Q: What does r2SCAN+rVV10 give for NiIn₂Se₄ (P1, triclinic)?
A: The stiffness coefficient c44 is 25.0 GPa, the stiffness coefficient c55 is 22.7 GPa, the stiffness coefficient c66 is 26.6 GPa, the stiffness coefficient c14 is -1.0 GPa, the stiffness coefficient c15 is 2.9 GPa and the stiffness coefficient c16 is -1.0 GPa.